## aqueous species In(C4H4O5)(H2O)3⁺, octahedral, singlet, ligand bound by 1 alcohol OH and 2 carboxyl O, protonated at coordinated alcohol O; ligand, in any protonation state: L-malate
B3LYP-D4/C-PCM with no outer waters results
shortest In–O(carboxyl) bond length: 2.128 Å
longest bonded In–O(carboxy) distance: 2.147 Å
bond length from In to the ligand's alcohol OH: 2.256 Å
distance from In to the nearest coordinated water oxygen: 2.199 Å
longest In–OH2 bond length: 2.211 Å

## aqueous species In(C2H3O2)2(H2O)4⁺, octahedral, singlet, ligand bound by 2 carboxyl O; ligand, in any protonation state: acetate
B3LYP-D4/C-PCM with no outer waters results
shortest In–O(carboxyl) bond length: 2.133 Å
longest bonded In–O(carboxy) distance: 2.147 Å
distance from In to the nearest coordinated water oxygen: 2.201 Å
longest In–OH2 bond length: 2.249 Å